Calculated properties

At the PBEsol+SOC level, trigonal selenium in #152 shows a theoretical widest DOS gap near the Fermi level EF of 0.734 eV and a theoretical gap between the highest occupied and lowest unoccupied levels of 0.734 eV. Measurements on Se (P3121) find a band gap of 1.8 eV (298 K).
According to HSE06, an Al-on-Pb substitution (site 2 of 3) in TiHf3Pb4O12 in #6 (12.5% Al-doped) has a theoretical widest DOS gap near the Fermi level EF of 2.093 eV, a theoretical gap between the highest occupied and lowest unoccupied levels of 1.702 eV, a cell spin magnetic moment of 1 μ_B and a largest on-site spin moment of 0.730 μ_B.
According to r2SCAN0, BiSnRb in #186 has a theoretical widest DOS gap near the Fermi level EF of 0.569 eV and a theoretical gap between the highest occupied and lowest unoccupied levels of 0.569 eV.
According to PBEsol, a Ba-on-Y substitution in YScO3 (yttrium scandate) in #74 (25% Ba-doped) (remark: doubtful: the moment doesn't fit the electron count, so bands are partly filled on this k-mesh) has a theoretical widest DOS gap near the Fermi level EF of 3.765 eV and a theoretical gap between the highest occupied and lowest unoccupied levels of 0.000 eV. In experiments on YScO3 (phase not stated), the band gap is 5.8 eV (film, co-sputtered on Ge).
At the HSE06 level, MgZn2WO6 in R3 shows a theoretical widest DOS gap near the Fermi level EF of 4.171 eV and a theoretical gap between the highest occupied and lowest unoccupied levels of 4.171 eV.
At the HSE06 level, Br substituting for N in cubic Hf3N4 in I-43d (1 in 16) shows a theoretical widest DOS gap near the Fermi level EF of 2.298 eV and a theoretical gap between the highest occupied and lowest unoccupied levels of 0.000 eV. When undoped Hf3N4 (cubic (c-Hf3N4), I-43d) is measured, the band gap is 1.8 eV.
At the HSE06 level, AlTlFr2F6 in #225 shows a theoretical widest DOS gap near the Fermi level EF of 6.736 eV and a theoretical gap between the highest occupied and lowest unoccupied levels of 6.736 eV.
At the HSE06 level, Zn3Hg2Se2Te3 in #8 shows a theoretical widest DOS gap near the Fermi level EF of 0.746 eV and a theoretical gap between the highest occupied and lowest unoccupied levels of 0.746 eV.